Calculated properties

| formula | symmetry | system | theory | result |
|---|---|---|---|---|
| α-CuV2O6 | P-1 | (100) surface | r2SCAN+U+rVV10 | surface energy 0.84 J/m² |
| Cu2Ti3O7 | No. 2 | - | DFT-r2SCAN | shear modulus 39 GPa; Young's modulus 103 GPa |
| SrMnSeO6 | P312 | - | r2SCAN+U | net magnetic moment 0.00 μB per atom |
| MnIrBi4 | No. 18 | - | r2SCAN+rVV10 | volume 25.6 Å³ per atom |
| La2MnTaO6 | No. 14 | - | DFT-r2SCAN | largest atomic moment 4.09 μB; magnetisation 0.35 T; lead of parallel spins over the best other order 32 meV per magnetic atom |
| Li29MgZnO(CN2)15(NH2) | No. 8 | - | DFT-r2SCAN | volume 11.8 Å³ per atom |
| Co2AlSi | No. 225 | - | DFT-r2SCAN | largest atomic moment 0.74 μB; magnetisation 0.33 T; size of the spin polarisation at Fermi level 56 %; lead of parallel spins over the best other order 59 meV per magnetic atom |
| MgAl4O2N4H2 | No. 164 | - | r2SCAN+rVV10 | volume 9.7 Å³ per atom |
| Na3SbO | No. 36 | H(i) defect | the study of a defect (r2SCAN+rVV10, against HSE06's band edges) | defect's formation energy in mid-gap, under the growth that favours it 1.29 eV |
| cubic As4O6 | - | F(O) defect | derived from HSE06, and from the study of a defect (r2SCAN+rVV10, against HSE06's band edges) | formation energy of the ionised donor at the conduction-band bottom 3.49 eV |
| Cd2In2Se5 | No. 160 | - | r2SCAN+U+rVV10 | formation energy -0.68 eV per atom |
| W2MoGeSi5 | No. 107 | - | DFT-r2SCAN | net magnetic moment 0.00 μB per atom |
| Y7MoSi8O28 | P1 | - | DFT-r2SCAN | shear modulus 63 GPa; Young's modulus 160 GPa |
| CsZr5O2N4 | P-3m1 | - | DFT-r2SCAN | net magnetic moment 0.00 μB per atom |
| In3GaN4 | No. 121 | - | r2SCAN+rVV10 | formation energy -0.25 eV per atom |
| Sr2Pt6Si | No. 166 | - | DFT-r2SCAN | density 13.68 g/cm³; energy above competing phases 60 meV/atom; cohesive energy 5.53 eV/atom; states at Fermi level 0.33 per eV per atom |
| Zr5TlB8Bi | P-6m2 | - | r2SCAN+rVV10 | density 7.92 g/cm³; energy above competing phases 46 meV/atom; cohesive energy 6.57 eV/atom; states at Fermi level 0.19 per eV per atom |
| Pr2CuGe6 (001) | No. 12 | - | learned potential, on a structure that it relaxed and DFT didn't | adsorption energy of H by a learned potential, on a structure that it relaxed and DFT didn't -0.40 eV; adsorption energy of S by a learned potential, on a structure that it relaxed and DFT didn't -0.74 eV; adsorption energy of H less that of S by a learned potential, on a structure that it relaxed and DFT didn't 0.34 eV |
| Mg3CdZn2As4 | No. 105 | - | DFT-r2SCAN | shear modulus 26 GPa; Young's modulus 68 GPa |
| Zr2TaC2Sb2 | No. 166 | - | DFT-r2SCAN | net magnetic moment 0.00 μB per atom |
| AgSc(CO3)2 | No. 148 | - | r2SCAN+rVV10 | bulk modulus 87 GPa |
| Mg3Al6Mo4Se6S14 | No. 143 | - | r2SCAN+rVV10 | density 3.69 g/cm³; energy above competing phases 85 meV/atom; cohesive energy 4.48 eV/atom |
| Cr2Ti6N8Te | No. 65 | - | DFT-r2SCAN | net magnetic moment 0.00 μB per atom |
| CsTaMoSe2S2 | Pmm2 | - | DFT-HSE06 | calculated band gap 1.75 eV |